Calculated properties

compound  symmetry  experiment  method  a [Å]
rock-salt BaS  Fm-3m  a = 6.381 Å (NaCl (B1) type)  DFT-PBE  6.428